Calculations on tetragonal CsRbH2Cl4 in I422, #97 with SevenNet-0 (machine-learned potential) yield a ΔE_f of -1.32 eV/atom.
With HSEsol+SOC, we obtain for tetragonal La2PdZnAs2O2 in P-4m2, #115 (+1.6% uniaxial strain along [100]) a calculated band gap of 0.00 eV.